[r2SCAN] monoclinic HfO2 (space group P21/c), interstitial Ag, net spin 1 μB at charge +2 and 0 μB at charge +1 (remark: from an extrapolated curve; such values missed their lab check): reorganization energy in charge state +2, from the optimized geometry of charge state +1 = 1.21 eV